Simulation summary

[PBE+D3(BJ)] C2SbV (R3m, rhombohedral), two-dimensional crystal, 1 layer (remark: doubtful): ionization potential = 5.9 eV